compound, space group, method, high-frequency dielectric constant ε∞ (r2SCAN)
Ba2TiSnO6, Fm-3m, r2SCAN, 4.87
BaScO2(OH), Pmc21, r2SCAN, 3.98
gold(I) sulfide (Au2S), Pbcm, r2SCAN, 7.94
Cs2CaGeCl6, Fm-3m, r2SCAN, 3.19